| Compound | Symmetry | System | Functional | Thermoelectric power at room temperature and a carrier density of 1e+18 cm⁻³ [μV K⁻¹] | Thermoelectric power at room temperature and a carrier density of 1e+19 cm⁻³ [μV K⁻¹] | Thermoelectric power at room temperature and a carrier density of 1e+20 cm⁻³ [μV K⁻¹] | Thermoelectric power at room temperature and a carrier density of 1e+21 cm⁻³ [μV K⁻¹] |
|---|---|---|---|---|---|---|---|
| columbite-type MgO6V2 | - | holes in the valence band | HSE06 with spin–orbit coupling | 640 | 442 | 247 | 96 |
| Ag2IF·H2O | P2_1 | holes in the valence band | HSE06 with spin–orbit coupling | 527 | 330 | 150 | 28 |